crystal & space group & method & result \\
\hline
Yb(OH)$_2$Cl & Pnma & r²SCAN+rVV10 & conduction-band density-of-states effective mass 29 m_e; conduction band effective density of states N$_c$ at 300 K 4e+21 cm^-3; E(next same-spin CB) − E(lowest CB) 0.00 eV; hole effective mass 2.1 m_e; effective mass of holes within the layers 1.7 m_e; valence band DOS mass 2.9 m_e \\
cesium pentatitanate (Cs$_2$Ti$_5$O$_{11}$) & C2/m & r2SCAN & conduction-band density-of-states effective mass 5.2 m_e; conduction band effective density of states N$_c$ at 300 K 3e+20 cm^-3; energy separation between the two lowest conduction bands 0.13 eV; hole effective mass 27 m_e; valence band DOS mass 14 m_e; VB effective density of states at 300 K 1.4e+21 cm^-3 \\
CsErZnSe3 & Cmcm & r²SCAN+rVV10 & conduction-band density-of-states effective mass 0.84 m_e; conduction band effective density of states N$_c$ at 300 K 1.9e+19 cm^-3; energy separation between the two lowest conduction bands 0.27 eV; hole effective mass 0.65 m_e; valence band DOS mass 1.1 m_e; VB effective density of states at 300 K 3e+19 cm^-3 \\
InPuSn$_2$Br$_8$ & P2/m & r²SCAN+rVV10 & conduction-band density-of-states effective mass 13 m_e; conduction band effective density of states N$_c$ at 300 K 1.1e+21 cm^-3; E(next same-spin CB) − E(lowest CB) 0.04 eV; E$_{CBM}$(opposite spin) − E$_{CBM}$ 1.17 eV; hole effective mass 0.80 m_e; valence band DOS mass 0.54 m_e \\
C$_2$H$_7$N$_7$O$_3$ & Fdd2 & r²SCAN+rVV10 & conduction-band density-of-states effective mass 5.3 m_e; conduction band effective density of states N$_c$ at 300 K 3e+20 cm^-3; energy separation between the two lowest conduction bands 0.00 eV; hole effective mass 19 m_e; valence band DOS mass 11 m_e; VB effective density of states at 300 K 9.1e+20 cm^-3 \\
C8H8BF2LiN2O4 & P21/m & r²SCAN+rVV10 & conduction-band density-of-states effective mass 22 m_e; conduction band effective density of states N$_c$ at 300 K 2.6e+21 cm^-3; energy separation between the two lowest conduction bands 0.00 eV; hole effective mass 28 m_e; valence band DOS mass 16 m_e; VB effective density of states at 300 K 1.5e+21 cm^-3 \\
C30H38N6O2 & P-1 & r²SCAN+rVV10 & conduction-band density-of-states effective mass 3.7 m_e; conduction band effective density of states N$_c$ at 300 K 1.8e+20 cm^-3; energy separation between the two lowest conduction bands 1.32 eV; hole effective mass 2.6 m_e; valence band DOS mass 5.7 m_e; VB effective density of states at 300 K 3.4e+20 cm^-3 \\
CsCa2Cr2H11 & I4/mmm & r2SCAN & conduction-band density-of-states effective mass 1.7 m_e; conduction band effective density of states N$_c$ at 300 K 5.4e+19 cm^-3; E(next same-spin CB) − E(lowest CB) 0.27 eV; hole effective mass 12 m_e; valence band DOS mass 23 m_e; VB effective density of states at 300 K 2.8e+21 cm^-3 \\
CrThSe3 & Pnma & r2SCAN & conduction-band density-of-states effective mass 2.2 m_e; conduction band effective density of states N$_c$ at 300 K 8.4e+19 cm^-3; E(next same-spin CB) − E(lowest CB) 0.00 eV; E$_{CBM}$(opposite spin) − E$_{CBM}$ 0.55 eV; hole effective mass 2.6 m_e; valence band DOS mass 3.0 m_e \\
LaCeAg$_2$O$_2$Se$_2$ & P4mm & r2SCAN & conduction-band density-of-states effective mass 0.31 m_e; conduction band effective density of states N$_c$ at 300 K 4.2e+18 cm^-3; E(next same-spin CB) − E(lowest CB) 0.55 eV; valence band DOS mass 20 m_e; VB effective density of states at 300 K 2.2e+21 cm^-3; splitting between the top valence band and the next same-spin band 1.49 eV \\
Pb$_4$InSb$_3$O$_{13}$ & R3m & r2SCAN & conduction-band density-of-states effective mass 0.31 m_e; conduction band effective density of states N$_c$ at 300 K 4.4e+18 cm^-3; energy separation between the two lowest conduction bands 1.32 eV; hole effective mass 5.8 m_e; valence band DOS mass 14 m_e; VB effective density of states at 300 K 1.3e+21 cm^-3 \\
Ba$_2$ZnBiAs & P2$_1$/m & r²SCAN+rVV10 & conduction-band density-of-states effective mass 0.76 m_e; conduction band effective density of states N$_c$ at 300 K 1.6e+19 cm^-3; energy separation between the two lowest conduction bands 0.00 eV; hole effective mass 0.18 m_e; valence band DOS mass 0.33 m_e; VB effective density of states at 300 K 4.8e+18 cm^-3 \\